Calculated properties

Q: What does r2SCAN+rVV10 give for Li3AmBr6 (space group C2)?
A: The mean net atomic charge of Li from Bader analysis is 0.91 e, the mean net atomic charge of Am from Bader analysis is 1.88 e and the mean net atomic charge of Br from Bader analysis is -0.77 e.

Q: What does r2SCAN+rVV10 give for KIn3Br4 (space group P2/c)?
A: The mean net atomic charge of K from Bader analysis is 0.83 e, the mean net atomic charge of In from Bader analysis is 0.69 e and the mean net atomic charge of Br from Bader analysis is -0.73 e.

Q: What does r²SCAN give for α-Rh$_2$As?
A: The mean net atomic charge of Rh from Bader analysis is -0.11 e and the mean net atomic charge of As from Bader analysis is 0.22 e.

Q: What does r²SCAN give for GaZrHf$_2$ (space group P4/mmm)?
A: The mean net atomic charge of Hf from Bader analysis is 0.41 e, the mean net atomic charge of Zr from Bader analysis is 0.61 e and the mean net atomic charge of Ga from Bader analysis is -1.43 e.

Task: estimate the r²SCAN result for Rh$_4$ZrHfMg$_2$ (space group P4/mmm).
Answer: mean net atomic charge of Mg from Bader analysis 1.58 e, mean net atomic charge of Hf from Bader analysis 1.66 e, mean net atomic charge of Zr from Bader analysis 1.65 e and mean net atomic charge of Rh from Bader analysis -1.62 e

Q: What does r²SCAN give for BaAl11 (space group I41/amd)?
A: The mean net atomic charge of Ba from Bader analysis is 1.12 e and the mean net atomic charge of Al from Bader analysis is -0.10 e.

Q: What does r²SCAN give for CoTaB$_3$ (space group Cmcm)?
A: The mean net atomic charge of Ta from Bader analysis is 1.60 e, the mean net atomic charge of Co from Bader analysis is 0.24 e and the mean net atomic charge of B from Bader analysis is -0.61 e.

Task: estimate the r²SCAN result for ReCsF$_8$ (space group P4/nmm).
Answer: mean net atomic charge of Cs from Bader analysis 0.97 e, mean net atomic charge of Re from Bader analysis 3.54 e and mean net atomic charge of F from Bader analysis -0.56 e

Q: What does r²SCAN give for InAg$_3$Sr$_4$ (space group Pmm2)?
A: The mean net atomic charge of Sr from Bader analysis is 1.28 e, the mean net atomic charge of Ag from Bader analysis is -1.28 e and the mean net atomic charge of In from Bader analysis is -1.29 e.

Q: What does r²SCAN give for Pd$_4$MgLa$_2$Ge$_3$ (space group P$\bar{4}$m2)?
A: The mean net atomic charge of La from Bader analysis is 1.58 e, the mean net atomic charge of Mg from Bader analysis is 1.51 e, the mean net atomic charge of Pd from Bader analysis is -0.99 e and the mean net atomic charge of Ge from Bader analysis is -0.24 e.

Q: What does r2SCAN+rVV10 give for SnBa$_4$Te$_5$ (space group I4/mmm)?
A: The mean net atomic charge of Ba from Bader analysis is 1.40 e, the mean net atomic charge of Sn from Bader analysis is 0.75 e and the mean net atomic charge of Te from Bader analysis is -1.27 e.

Task: estimate the r²SCAN result for Bi$_3$GaZr$_2$ (space group P$\bar{4}$m2).
Answer: mean net atomic charge of Zr from Bader analysis 1.37 e, mean net atomic charge of Ga from Bader analysis -0.41 e and mean net atomic charge of Bi from Bader analysis -0.78 e

Q: What does r²SCAN give for Pt$_4$La$_3$ (space group R$\bar{3}$)?
A: The mean net atomic charge of La from Bader analysis is 1.59 e and the mean net atomic charge of Pt from Bader analysis is -1.19 e.

Q: What does r²SCAN give for antiperovskite AlSc$_3$N?
A: The mean net atomic charge of Sc from Bader analysis is 1.45 e, the mean net atomic charge of Al from Bader analysis is -2.28 e and the mean net atomic charge of N from Bader analysis is -2.07 e.

Task: estimate the r²SCAN result for V$_2$Cd$_2$O$_7$ (space group C2/m).
Answer: mean net atomic charge of Cd from Bader analysis 1.43 e, mean net atomic charge of V from Bader analysis 2.29 e and mean net atomic charge of O from Bader analysis -1.06 e

Q: What does r²SCAN give for BiAlPd$_6$ (space group P4/mmm)?
A: The mean net atomic charge of Pd from Bader analysis is -0.40 e, the mean net atomic charge of Al from Bader analysis is 1.71 e and the mean net atomic charge of Bi from Bader analysis is 0.71 e.